| formula | space group | theory | result |
|---|---|---|---|
| NiPdTaTe3 | P21/m | HSE | theoretical band gap with SOC 0.00 eV |
| TaAu3 | P-6m2 | r²SCAN | electric field gradient V_zz at Ta 13.0 ×10²¹ V/m²; Ta-site field-gradient asymmetry parameter 0.00; absolute value of eQV_zz/h at the tantalum nucleus 997 MHz; highest Ta NQR frequency 214 MHz |